{"formula": "WC-type NbN", "case": "pressure: 3 GPa", "measured": "NbN (WC type, P-6m2) at ambient pressure: a = 2.95, c = 2.772 Å (N-deficient, NbN0.80-NbN0.90); NbN (hexagonal) at ambient pressure: density 8.43 g/cm³", "xc": "DFT-r2SCAN", "lattice constant a [Å]": 2.943, "lattice constant c [Å]": 2.869, "density [g/cm³]": 8.247, "mean distance to the nearest neighbour [Å]": 2.224, "shortest distance from N to its first shell of neighbours [Å]": 2.224, "longest distance from N to its first shell of neighbours [Å]": 2.224}
{"formula": "CrNbS4", "sg": "Cmmm", "case": "-2% uniaxial strain along [001]", "xc": "DFT-PBEsol", "lattice constant a [Å]": 8.073, "lattice constant b [Å]": 8.184, "lattice constant c [Å]": 3.290, "density [g/cm³]": 4.174, "mean distance to the nearest neighbour [Å]": 2.319, "shortest distance from Cr to its first shell of neighbours [Å]": 2.274}
{"formula": "Cs5Cl3Br2", "sg": "Cmmm", "case": "+2% strain applied along the [010] axis", "xc": "DFT-PBEsol", "lattice constant a [Å]": 5.831, "lattice constant b [Å]": 29.85, "lattice constant c [Å]": 4.137, "density [g/cm³]": 4.293, "mean distance to the nearest neighbour [Å]": 3.566, "shortest distance from Cl to its first shell of neighbours [Å]": 3.552}
{"formula": "W4S5Se3", "sg": "Cm", "case": "-1% uniaxial strain along [001]", "xc": "PBE+D3(BJ)", "lattice constant a [Å]": 25.43, "lattice constant b [Å]": 3.206, "lattice constant c [Å]": 5.484, "density [g/cm³]": 8.615, "mean distance to the nearest neighbour [Å]": 2.433, "shortest distance from W to its first shell of neighbours [Å]": 2.391}
{"formula": "Mg2Fe9ZnO16", "sg": "C222", "xc": "PBE+U", "lattice constant a [Å]": 8.520, "lattice constant b [Å]": 8.567, "lattice constant c [Å]": 8.571}
{"formula": "TiAl", "sg": "R-3m", "measured": "TiAl (P4/mmm): density 3.8 g/cm³ (given as specific gravity)", "xc": "DFT-PBE", "lattice constant a [Å]": 2.881, "lattice constant c [Å]": 14.00, "density [g/cm³]": 3.703, "mean distance to the nearest neighbour [Å]": 2.866}
{"formula": "SnGeSi2O8", "sg": "P3", "xc": "DFT-r2SCAN", "lattice constant a [Å]": 5.191, "lattice constant c [Å]": 9.152, "density [g/cm³]": 2.919, "mean distance to the nearest neighbour [Å]": 1.648, "shortest distance from Ge to its first shell of neighbours [Å]": 1.719, "longest distance from Ge to its first shell of neighbours [Å]": 1.734}
{"formula": "WMo2N3", "sg": "P-6m2", "xc": "DFT-r2SCAN", "lattice constant a [Å]": 2.849, "lattice constant c [Å]": 17.15, "density [g/cm³]": 11.51, "mean distance to the nearest neighbour [Å]": 2.169}